Calculations on Mg4 Se3 Sn1 Te2 (Cm) with HSE06 yield an average distance from Te to its 4 nearest neighbors of 2.829 Å and an average distance from Se to its 4 nearest neighbors of 2.667 Å.
Calculations on Pb2 S1 Te1 (R3m) with r2SCAN+rVV10+SOC (remark: doubtful: it includes the strain energy of another functional's geometry) yield a formation energy per atom of -0.42 eV per atom.
With r2SCAN+SOC, we obtain for the (10-10) surface of KCrS2 (P-3m1) (12.4 Å film) a net spin moment of 0.75 μ_B/atom.
With mBEEF, we obtain for the (10-10) surface of hafnium vanadium boride (HfV2B6) (P6/mmm) (9.1 Å slab) a near-Fermi-level density of states (DOS, window half-width ≈ 0.2 eV) of 0.264 states/eV per atom.